- Sc₆Ge₂VS₆(1 0 0) surface in No. 225: r²SCAN surface energy 0.73 J/m²
- As₄S₃₆ in No. 21, substitutional phosphorus impurity at the sulfur site (PS): the study of a defect (r²SCAN+rVV10, against HSE06's band edges) defect formation energy E_f (EF at midgap, most favorable chemical potentials) 1.86 eV
- MgIn2Te3 in R3m: r²SCAN+rVV10, with faces that a learned potential relaxed and DFT didn't nanoparticle formation energy ΔEf at a size of 5 nm, using slab models relaxed only with a machine-learned interatomic potential -0.438 eV/atom
- BiInO3 in R-3: r²SCAN+rVV10 crystallographic density Dx 7.93 g/cm^3, energy above the lowest-energy combination of other phases 79 meV/atom, atomization energy per atom 4.27 eV/atom
- Mo₈Ni₇LiO₃₂ in No. 3, neutral vacancy on the oxygen sublattice (VO): r²SCAN vacancy-induced Δμ_tot 1.04 Bohr magnetons
- RhLa₃C₄(1 1 1) surface in No. 12: r²SCAN+rVV10 surface energy 1.03 J/m²
- Sn₂BF₇ in No. 62: DD-r²SCANH with spin-orbit coupling calculated bandgap energy 7.21 eV
- SnCrO₄F₂(0 0 1) surface in No. 12: band alignment in G0W0 (on r²SCAN's bands) IP (G0W0) 10.98 eV, one-shot GW electron affinity at the most stable facet 6.41 eV
- InLi₆N₃ in No. 62: r²SCAN magnetic moment per atom 0.00 μB per atom
- Ta₂CSe in No. 129: r²SCAN E_f -0.66 eV/atom
- BaTa16Re6As4 in P4/mmm: r²SCAN+rVV10 E_f -0.48 eV/atom
- AlPt₈Hf₇Ge₈ in No. 216, neutral vacancy on the hafnium sublattice (VHf), hafnium-rich environment: r²SCAN formation energy E_f 4.47 eV
- Au₅AgPd₃(0001) surface in No. 157, slab: large: r²SCAN O adsorption energy (r2SCAN) 2.43 eV, OOH adsorption energy (r2SCAN) 4.31 eV, E_ads(O) − E_ads(OOH) (r²SCAN) -1.89 eV
- Sn₁₂Ge₁₁TeO₄₈ in No. 10: B3LYP calculated E_gap with SO coupling 1.68 eV, crystallographic density Dx 6.47 g/cm^3, energy above the lowest-energy combination of other phases 107 meV/atom
- Be₂Os₂SiPH in No. 1: r²SCAN crystallographic density Dx 10.63 g/cm^3, atomization energy per atom 4.99 eV/atom, N(EF) 0.029 per eV per atom
- SnCaAs in No. 129: r²SCAN+rVV10 magnetic moment per atom 0.00 μB per atom
- Sr12Al14O33 in P1: r²SCAN for the defects, against the other code's G0W0 band edges p-type pinning level above the G0W0 valence band edge 2.93 eV, E_CBM(G0W0) − EF at the n-type doping limit -0.60 eV
- γ2-Zn₃Au: r²SCAN magnetic moment per atom 0.00 μB per atom
- ordered PbMg₀.₅Zn₃.₅SnO₄ in No. 1: r²SCAN+rVV10 E_f -1.34 eV/atom
- NbHfC₂ in No. 194: a learned potential, on a structure that the potential relaxed and DFT didn't mean atomic volume of the structure optimised with a machine-learned potential and not with DFT 11.69 Å^3/atom, E_f (MLIP energy and geometry, not DFT-relaxed) -0.870 eV/atom, MLP-predicted formation energy with respect to competing phases for a structure relaxed by the MLP only, without DFT 47 meV/atom
- CdTa3S6 in P6322: r²SCAN bulk modulus B0 75 GPa
- IrO3 in R-3c: r²SCAN magnetic moment per atom 0.00 μB per atom
- Li₂Ca₅(CO₃)₆·2H₂O in No. 14: HSE06+D3 magnetic moment per atom 0.00 μB per atom
- In3SbO7 in P-1: HSEsol E_f -1.60 eV/atom